Computed values

Crystal, System, Theory, Remark, Migration barrier at a hydrostatic volumetric strain of -1.5% [eV], Migration barrier at a hydrostatic volumetric strain of +1.5% [eV], "Migration barrier Em (ε_biaxial = -2%, (001) plane) [eV]", "Migration barrier Em (ε_biaxial = +2%, (001) plane) [eV]", Lowest migration barrier over all orientations with uniaxial stress along [100] giving -1% strain [eV], Lowest migration barrier over all orientations with uniaxial stress along [100] giving +1% strain [eV]
quartz-type germanium oxide, "migration of the aluminum interstitial, path: the lowest for long-range travel, charge +1", DFT (r2SCAN), not checked against measurements, 2.447, 2.676, 2.327, 2.808, 2.495, 2.577